DFT results

YSc₂AlInN₅ [C2/m] by LDA (remark: doubtful: it includes the strain energy of another functional's geometry) => YSc₂In₂N₅–YSc₂Al₂N₅ mixing energy (C2/m endmembers as reference) 12.65 meV per atom